Formula; Space group; Case; Functional; Distance from the Y atom to its nearest neighbour, As (charge 0) [Å]; Displacement of the Y atom from the lattice site (charge 0) [Å]
cubic ordered In0.25Al0.75As; P-43m, #215; yttrium replacing aluminum, an ordered alloy; HSE06; 2.74; 0.03